Simulation summary

[r²SCAN+rVV10//rev-vdW-DF2] hydrogen-assisted abstraction MoO2Cl2* + H* → MoO2Cl* + HCl* on Mo(110) precovered with 5.3 H per nm², 1.12 nm² cell (remark: the same calculation in rev-vdW-DF2 missed its lab check on clean surfaces' barriers; it may split as it lands; only an estimate, as no saddle converged): barrier height from the separately adsorbed reactants = 3.13 eV
[PBE0-D3(BJ)] gaseous MoO2: ΔE(BS singlet − triplet) = 24.5 kJ/mol
[transition-state theory on optB88-vdW//r²SCAN+rVV10] bare Ru(0001) surface, reaction Hf(OtBu)4 → Hf(OtBu)3* + OtBu* (Hf(OtBu)4 = tetrakis(tert-butoxo)hafnium) at a full inhibitor layer of (dimethylamino)trimethylsilane (bound by SiMe3(NMe2) → SiC5H14N* + ½ H2; 1.9 per nm²), 1.57 nm² cell, gas at 10 Pa (remark: not checked against measurements; from a constrained structure, not a true saddle; the final products' energy is unknown; the inhibitors move aside, over an unknown barrier; with estimated vibrations): log10 of net reaction events per site per second at 150 °C, disregarding competing reactions = -29.8, log10 of net reaction events per site per second at 250 °C, disregarding competing reactions = -25.2, log10 of net reaction events per site per second at 350 °C, disregarding competing reactions = -21.9
[HSE06 on r²SCAN geometries] low-density a-InGaZnO4 model with ρ = 4.75 g·cm⁻³, O atom (bonded to 2 Ga and 1 Zn; 3.34 Å from the defect) at interstitial H (charge -1; as a hydroxyl; nearest metals Ga at 2.4 Å, Zn at 2.7 Å, In at 2.7 Å, In at 2.9 Å and Ga at 2.9 Å) (remark: such values missed their lab check; a learned potential made the glass; it may ionize in a larger cell; metals trap two of the electrons, and in HSE06 such forms are almost never as stable as charge +1): ¹⁷O quadrupolar coupling constant C_Q = 5.11 MHz